hybrid DFT (HSE06) run on TiAl3 in P63/mmc finished: density of states within about 0.4 eV of the Fermi level = 0.378 states/eV per atom
BEEF-vdW run on Pd6CuIn5 in C2/m, neutral Pd vacancy (next to 2 Cu, 6 In and 6 Pd), 24-atom simulation cell finished: density of states within about 0.4 eV of the Fermi level = 0.373 states/eV per atom
DFT (r2SCAN) run on Ca5P3H in P63/mcm, neutral Ca vacancy (14-fold site), 36-atom cell finished: mean outward shift of the defect site's first shell of neighbours = -0.060 Å, largest shift of a host atom = 0.246 Å
r2SCAN+D3(BJ)-ATM run on wolframite-type ScTaO4, Cd substitutional on Sc, 1/4 substitution finished: substitution energy = 8.73 eV
MACE-MPA-0 (machine-learned potential) run on Li4IrO4(110) surface in I4/m, 10.1 Å thick film (remark: not the ground state) finished: surface energy = 0.58 J/m2
DFT (r2SCAN) run on ScHfZnIn in P4mm, Ag substitutional on Zn, 1/8 substitution finished: density of states within about 0.4 eV of the Fermi level = 0.699 states/eV per atom
r2SCAN+rVV10 run on P2Se in P21/m, S substitutional on P (next to 3 P), 1/16 substitution finished: substitution energy = 0.70 eV
DFT-PBEsol run on MnFe4(0001) surface in R-3m, 12.1 Å thick film finished: surface energy = 3.21 J/m2
MACE-MPA-0 (machine-learned potential) run on In8Sn3 in C2/m (remark: doubtful: it relaxed to a cell whose proportions differ from the given one's by over 8%) finished: bulk modulus = 34 GPa
DFT-PBEsol run on Co2Ga2Ge(10-10) surface in P-3m1, 6.8 Å thick film finished: work function = 4.59 eV
DFT (r2SCAN) run on Ti8MoWRh6 in I4/mmm finished: volume = 15.0 Å³/atom
r2SCAN+SOC run on Ti4O5 in I4/m, Cd substitutional on Ti, 1/16 substitution finished: density of states within about 0.4 eV of the Fermi level = 0.389 states/eV per atom
SevenNet-0 (machine-learned potential) run on ordered Mg0.5Zn0.5O(100) surface in P4/nmm, 4.5 Å thick film finished: surface energy = 1.97 J/m2
MACE-MPA-0 (machine-learned potential) run on Ag2Ga2SeTe3 in C2, Sb substitutional on Te (site 2 of 2), 1/12 substitution finished: substitution energy = 0.82 eV
WC run on Y6Ru8BiSb in P2/m finished: calculated band gap = 0.00 eV
DFT-PBEsol run on MgGa2Se2Te2 in C2 finished: bulk modulus = 33 GPa
DFT (r2SCAN) run on Cs2TcBr6(110) surface in Fm-3m, 3.7 Å thick film finished: mean distance to the nearest neighbour = 2.755 Å, distance between the film's outermost nuclei = 3.583 Å, shortest distance between two atoms = 2.514 Å
MACE-MPA-0 (machine-learned potential) run on MnPd3Al4 in P4/mmm, Co substituting for Mn, 1 in 4 finished: substitution energy = -0.52 eV
rev-vdW-DF2+U run on pseudobrookite-type Al2TiO5, C substitutional on O (next to 3 Al and 1 Ti), 1/30 substitution finished: net spin moment of the cell = 1.999 μB, largest spin moment on one atom = 0.722 μB
OFR2 run on Cu4Al3(11-20) surface in R3m, 4.1 Å thick film (remark: doubtful: it includes the strain energy of another functional's geometry) finished: surface energy = 1.38 J/m2
HSE06+D3 run on SiSSe in P21/c, sheet, 2 layers finished: electron affinity = 2.94 eV
DFT-PBEsol run on Ir2Co2NiAl5 in P2/m finished: lowest optical phonon at the zone centre (negative if imaginary) = 112.1 cm⁻¹
r2SCANh run on Ca4GeS5 in I4 finished: median energy of the optical transitions = 6.164 eV
vdW-DF3-opt2 run on Ti6CuGa2(10-10) surface in P-62m, 18.8 Å thick film finished: work function = 4.34 eV